{"formula": "α-quartz O2Si", "sg": "P3221", "case": "substitutional P impurity at the Si site, charge 0, spin 1/2, about C2 symmetry, nucleus: Si with 4 O at 1.60 to 1.62 Å, 4.5 Å from the atom with the most spin, mean of 2 alike", "xc": "PBEsol on HSE06 geometries", "remark": "this charge is never the stable one; the isotropic part lacks core polarization", "isotropic part of the ²⁹Si hyperfine tensor [MHz]": 0.71, "²⁹Si anisotropic HFCC A_aniso (A∥ = A_iso + 2A_aniso) [MHz]": -0.19}
{"formula": "amorphous mixed oxide of indium, gallium and zinc in the atomic proportions 5:1:3", "case": "O atom (bonded to 2 In and 2 Zn; 3.79 Å from the defect) at an O vacancy (charge +2; the missing O was bonded to 1 Ga and 2 Zn; nearest metals Zn at 2.4 Å, Ga at 2.5 Å, Zn at 2.7 Å, Zn at 3.0 Å and Zn at 3.4 Å)", "xc": "DFT (r2SCAN)", "remark": "not checked against measurements; a learned potential made the glass; includes a lasting rearrangement of the glass; without the cell's charged background, about 0.2 eV higher per unit of positive charge; with the core hole its sign may differ", "O 1s BE shift (initial state only) vs. mean O BE of the defect-free film [eV]": -0.17, "initial-state contribution to the O 1s binding energy shift, referenced to the same atom with no defect present [eV]": 0.03}
{"formula": "gas-phase dissociation MoCp2 → MoCp + Cp", "xc": "PBE0-D3(BJ)//ωB97X-D3(BJ)", "remark": "not checked against measurements", "dissociation energy at 0 K [eV]": 5.31}
{"formula": "wurtzite GaN", "sg": "P63mc", "case": "As on N's site next to B on Ga's site, charge 0, atom: As with 1 B at 2.02 Å and 3 Ga at 2.28 Å, part of the defect", "xc": "PBEsol ΔSCF on r2SCAN geometries", "remark": "such values missed their lab check", "ΔE_B(As 3d) relative to As_Ga (q = +2) [eV]": -4.68}
{"formula": "amorphous mixed oxide of indium, gallium and zinc in the atomic proportions 1:3:6", "case": "Zn atom (bonded to 4 O; 3.88 Å from the defect) at interstitial H (charge -1; as H on metal; nearest metals Zn at 1.7 Å, In at 1.9 Å, Zn at 2.8 Å, Zn at 2.9 Å and Zn at 3.2 Å)", "xc": "DFT (r2SCAN)", "remark": "not checked against measurements; a learned potential made the glass; usually not the lowest form at this charge; without the cell's charged background, about 0.2 eV higher per unit of positive charge; with the core hole its sign may differ", "Zn 1s BE shift (initial state only) vs. mean Zn BE of the defect-free film [eV]": -0.21, "initial-state contribution to the Zn 1s binding energy shift, referenced to the same atom with no defect present [eV]": -0.09}
{"formula": "Cu", "sg": "Fm-3m", "case": "Sb solute substituting for Cu at the 60° dislocation with Burgers vector 1/2⟨110⟩, dislocation with b = 1/2⟨110⟩ lying along ⟨110⟩ in the (111) slip plane, defect–image distance 7.6 Å along the line", "xc": "RPBE on PBEsol geometries", "remark": "the same calculation in r2SCAN missed its lab check", "dislocation binding energy E_b (E_b > 0 means attraction) [eV]": 0.38}
{"formula": "HfO2 (Pca2₁)", "case": "film orientation (101), biaxial strain -3%, switching mode uniform, path with polar and spacer layers exchanged", "xc": "DFT (PBEsol)", "remark": "not checked against measurements", "ferroelectric switching barrier [meV per formula unit]": 31.0, "P_s along c (ΔP/2) [μC cm⁻²]": 60.0}
{"formula": "scission of a ring bond in cyclo[C(CH2CH3)(O)CCCCH]*, yielding CH3CH2C(C)(O)CHCC*, on Ru(10-15)", "xc": "rev-vdW-DF2", "remark": "not checked against measurements", "reaction energy for separately adsorbed reactants and products [eV]": -1.02}
{"formula": "monoclinic (P21/c) Hf0.5Zr0.5O2 where Al and Ga occupy 6.25% and 6.25% of the cation sites and compensating vacancies occupy 3.12% of the O sites", "case": "zero stress, one Hf14Zr14Al2Ga2O62 special quasirandom structure (SQS)", "xc": "HSE06 on r2SCAN+rVV10 geometries", "remark": "not checked against measurements; the polar phase is strongly distorted", "E − E_Pca2_1 [meV per formula unit]": -60.8}
{"formula": "gaseous ReS2", "case": "name: rhenium disulfide", "xc": "B2GP-PLYP-D3(BJ)//ωB97X-D3(BJ)", "remark": "not checked against measurements", "vertical EA [eV]": 2.55, "electron affinity (adiabatic) [eV]": 2.57, "anion vertical electron detachment energy (VEDE) [eV]": 2.74}
{"formula": "(111) SrTiO3/BaTiO3 perovskite SL", "case": "(m, n) = (1, 1) cation planes, stress σ = 0, SG R3m, pc axes a ≤ b ≤ c", "xc": "PBEsol on r2SCAN+rVV10 geometries", "remark": "this method missed its lab check", "ε_∞,aa": 6.11, "ε^∞_bb": 6.11, "c-axis electronic dielectric constant": 6.11}
{"formula": "the gas-phase ion-pair formation e⁻ + SiH2Me2 → SiHMe2⁺ + H⁻ + e⁻", "xc": "B2GP-PLYP-D3(BJ)//ωB97X-D3(BJ)", "remark": "not checked against measurements", "thermochemical threshold at 0 K [eV]": 10.04}
{"formula": "isolated neutral V–Se atom pair", "case": "pair potential normalized to the Coulomb repulsion of the bare nuclei, lowest electronic state obtained", "xc": "scalar-relativistic r2SCAN", "remark": "not checked against measurements", "ratio of the interatomic potential to the unscreened nuclear Coulomb repulsion at 0.6 Å": 0.0388, "ratio of the interatomic potential to the unscreened nuclear Coulomb repulsion at 0.7 Å": 0.0275, "ratio of the interatomic potential to the unscreened nuclear Coulomb repulsion at 0.8 Å": 0.0198}
{"formula": "(0001)-oriented titanium with a clean surface", "case": "etch step HBr(g) → Br (on 3 Ti) + H (on 3 Ti) (HBr breaking its H-Br bond), in-plane supercell area: 1.19 nm2", "xc": "r2SCAN+rVV10", "remark": "r2SCAN+rVV10's magnetism here may be an artefact", "zero-point energy correction to the reaction energy, from separated reactants to product [eV]": 0.05}
{"formula": "dissociation of gas-phase VF4⁺ into VF3⁺ and F", "xc": "ωB97M-V//ωB97X-D3(BJ)", "remark": "not checked against measurements", "reaction energy for dissociation at 0 K [eV]": 4.01}
{"formula": "hydroxylated wz-ZnO(0001) (5.6 μ-OH nm⁻²)", "case": "surface O atom (bonded to H and 2 Zn; accepting an H bond from O; 0.2 Å above the adsorbate-free surface's top heavy atom) beside the adsorbed product of the step O-H* + GaEt3 → O-GaEt2* + C2H6, 0.92 nm⁻² coverage", "xc": "HSE06 ΔSCF on r2SCAN+rVV10 geometries", "remark": "its lab check passed, but had no case like this; the slab has an unscreened polarization field; the slab's own field lowers the top's lines by roughly 0.2 eV against the substrate's; the product may have lower forms", "O 1s binding energy (referenced to the vacuum level of the adsorbate-free surface, calibrated to one measured line) [eV]": 534.39, "O 1s binding energy shift relative to the substrate peak [eV]": 1.27}
{"formula": "uncovered (110) face of molybdenum", "case": "C atom (bonded to H and 2 C, and to 2 Mo of the surface; one of 4 alike) of intact adsorbed Ru(EtCp)2, 0.89 nm⁻² coverage", "xc": "r2SCAN+rVV10", "remark": "partly dissociated, with a bond stretched by over 18%", "C-H bond distance [Å]": 1.13, "min. C-C bond distance [Å]": 1.49, "maximum C–C bond length [Å]": 1.52, "closest C–Mo contact distance to the surface [Å]": 2.24, "largest C(adsorbate)–Mo(surface) bond distance [Å]": 2.38, "Δz above the uppermost heavy atom of the adsorbate-free surface [Å]": 1.9}
{"formula": "F_O in a-Ga2O3", "case": "O site originally coordinated by three Ga at 1.79, 1.86 and 1.98 Å, Fermi level at the CBM, relative to ½F2 and ½O2", "xc": "hybrid DFT (HSE06)", "remark": "a learned potential made the glass; not checked against measurements; one site in one model; the ion has left its site, so it's more like an interstitial near a neutral vacancy", "formation energy at charge -1 [eV]": 0.57}
{"formula": "gas-phase formation of SiH3SiHCl2 and HCl from SiHCl3 and SiH4 by silylation", "xc": "ωB97X-D3(BJ)", "entropy of activation at 298 K and 1 bar (singlet pathway, from separated reactants) [J/(mol K)]": -128.7, "ZPE correction to the singlet barrier height measured from the isolated reactants [kJ mol⁻¹]": -1.0}
{"formula": "wurtzite AlN with Sc on 50% of the cation sites", "case": "(0001) film at -1% biaxial strain, one quasi-random Al24Sc24N48 cell, uniform polarization reversal through the layered hexagonal structure", "xc": "r2SCAN+rVV10", "P_s along c (ΔP/2) [μC cm⁻²]": 91.9, "mean anion displacement relative to the cations [Å]": 0.888, "path-averaged effective charge of an anion [e]": -3.09}
{"formula": "amorphous mixed oxide of indium, gallium and zinc in the atomic proportions 2:1:3", "case": "In atom (neighbours O at 2.11, 2.15, 2.16 and 2.22 Å; nearest metal In at 3.02 Å; 3.68 Å from the defect) with the most spin in its sphere at an O vacancy holding one H (charge 0; as H on metal; the missing O was bonded to 3 In and 1 Zn; nearest metals In at 2.0 Å, In at 2.1 Å, Zn at 2.4 Å, Zn at 3.2 Å and Zn at 3.2 Å)", "xc": "DFT (r2SCAN)", "remark": "a learned potential made the glass; it may ionize in a larger cell; this form is never the stable one in HSE06", "spin-up minus spin-down s-electron count in the atomic PAW sphere [electrons]": 0.092, "p component of the local spin magnetization in the PAW sphere [electrons]": 0.043, "d-projected spin population within the atomic PAW sphere [electrons]": 0.006}
{"formula": "SiO2/4H-SiC(11-20)", "case": "O atom (bonded to 2 Si at 1.62 to 1.64 Å with an angle of 132°; 4.3 Å from the defect's centre; 5.4 Å into the amorphous SiO2 from the interface) at an O vacancy (charge +2; 4.0 Å into the amorphous SiO2 from the interface) in a stack", "xc": "PBEsol ΔSCF on HSE06 geometries", "remark": "atoms' shifts narrowly missed their lab check; one small model of the interface; not converged with the cell's size", "O 1s chemical shift from the average binding energy in the bulk-like region of the amorphous SiO2 in the absence of the defect [eV]": 0.93, "initial-state term of the O 1s XPS chemical shift, measured from the mean peak position within the amorphous SiO2 layer of the model without the defect [eV]": 1.03}
{"formula": "gaseous [In(iPr)3]2", "xc": "PBE0-D3(BJ)", "minimum In-C distance from the central atom to a ligand [Å]": 2.197, "longest In-C bond length, centre to ligand [Å]": 2.255, "IAO partial charge of the central In atom [e]": 0.78, "q_Bader(In), central atom [e]": 1.16, "M···M distance (M = central atom) [Å]": 3.210}
{"formula": "a-InGaZnO4 at a low density of 4.75 g/cm³", "case": "O atom (bonded to 1 In, 1 Ga and 1 Zn; 3.98 Å from the defect) at an O vacancy holding one H (charge +1; as H on metal; the missing O was bonded to 2 In, 1 Ga and 1 Zn; nearest metals Ga at 2.0 Å, In at 2.0 Å, In at 2.5 Å, Zn at 2.8 Å and Zn at 3.5 Å)", "xc": "HSE06 on r2SCAN geometries", "remark": "such values missed their lab check; a learned potential made the glass", "¹⁷O quadrupole coupling constant (C_Q) [MHz]": 4.96}
{"formula": "C2H4* → 2 CH2* on the Si-terminated IrSi(011) surface (b < a < c)", "xc": "RPBE//rev-vdW-DF2", "energy barrier for the surface reaction from the adsorbed initial state [eV]": 1.54, "transition-state energy relative to the gas-phase reactant [eV]": 1.07}
{"formula": "adlayer of AlCl on the Al-terminated (110) surface of Al3Ta", "case": "periodic surface cell of 1.4 square nanometres", "xc": "rev-vdW-DF2", "remark": "not checked against measurements; lies above a mixture of thinner and denser layers in rev-vdW-DF2", "coverage-averaged adsorption energy at 2.9/nm², per adsorbate, negative when stable [eV]": -1.83}
{"formula": "monoclinic ZrO2", "sg": "P21/c", "case": "vacancy of O next to a vacancy of O, charge -1, spin 1/2, on the O site with 4 Zr at a mean 2.21 Å and the O site with 4 Zr at a mean 2.21 Å, about Ci symmetry, nucleus: Zr with 6 O at 2.05 to 2.29 Å, 3.36 Å from the atom with the most spin, mean of 2 alike", "xc": "r2SCAN on HSE06 geometries", "remark": "hardly checked against measurements for such a metal; the orbital term is left out, and may be large; the isotropic part lacks core polarization; in a test radical the isotropic part was over 25% off the all-electron value", "b(⁹¹Zr) (axial hf coupling, A∥ = a + 2b) [MHz]": -3.44}
{"formula": "Ir", "sg": "Fm-3m", "case": "N trapped at a vacancy, vacancies in equilibrium, under 1 bar each of NH3 and H2, if no compound forms", "xc": "PBEsol on rescaled r2SCAN geometries", "remark": "not checked against measurements", "log10 of the nitrogen solubility (atoms per host atom) at 100 °C": -59.9, "log10 of the nitrogen solubility (atoms per host atom) at 400 °C": -32.2, "log10 of the nitrogen solubility (atoms per host atom) at 800 °C": -19.2}
{"formula": "amorphous oxide of In and Zn in the atomic ratio 1:5", "case": "Zn atom (bonded to 4 O at 1.92 to 2.08 Å), pristine, quenched model 2", "xc": "DFT (r2SCAN)", "remark": "such values missed their lab check; a learned potential made the glass", "nuclear quadrupole coupling constant C_Q of ⁶⁷Zn [MHz]": 22.1, "quadrupolar asymmetry": 0.46}
{"formula": "isolated neutral He–Ir atom pair", "case": "pair potential normalized to the Coulomb repulsion of the bare nuclei, lowest electronic state obtained", "xc": "scalar-relativistic r2SCAN", "remark": "not checked against measurements", "ratio of the interatomic potential to the unscreened nuclear Coulomb repulsion at 0.1 Å": 0.425, "ratio of the interatomic potential to the unscreened nuclear Coulomb repulsion at 0.125 Å": 0.363, "ratio of the interatomic potential to the unscreened nuclear Coulomb repulsion at 0.15 Å": 0.310, "ratio of the interatomic potential to the unscreened nuclear Coulomb repulsion at 0.2 Å": 0.229, "ratio of the interatomic potential to the unscreened nuclear Coulomb repulsion at 0.25 Å": 0.174, "ratio of the interatomic potential to the unscreened nuclear Coulomb repulsion at 0.3 Å": 0.137}
{"formula": "aqueous conversion of [Y(C4H4O6)(H2O)5]⁺ (dodecahedral, singlet, ligand bound by 1 alcohol OH and 2 carboxyl O, protonated at alcohol O and coordinated alcohol O) to [Y(C4H4O6)(H2O)4]⁺ (capped trigonal prismatic, singlet, ligand bound by 1 alcohol OH and 2 carboxyl O, protonated at alcohol O and coordinated alcohol O)", "case": "balanced by liquid water; ligand, in any protonation state: L-tartrate", "xc": "r2SCAN-D4/SMD//B3LYP-D4 with no outer waters", "remark": "not checked against measurements", "standard Gibbs free energy change at 25 °C [kJ mol⁻¹]": 11.7}
{"formula": "gas-phase reaction InEt2(hmds) + NH3 → InEt2(NH2) + SiMe3(NHSiMe3)", "case": "hmds: bis(trimethylsilyl)amido", "xc": "r2SCAN-D4//PBE0-D3(BJ)", "remark": "not checked against measurements", "ΔH(298 K) of reaction [kJ mol⁻¹]": 23.6}